DFT results

Mn3HgTe4 (Pm, monoclinic) by HSE03 (remark: not the ground state) -> magnetic moment 1.9 μB per atom
L10 IrMn (P4/mmm), +2.25% uniaxial strain along [001], other dimensions held by vdW-DF-C09 -> magnetic moment 0.0 μB per atom
Li2VI3F (Immm) by PBEsol+SOC -> magnetic moment 0.4 μB per atom
Rb2MoI4Br2 (I4/mmm, tetragonal) by DFT-LDA -> magnetic moment 0.2 μB per atom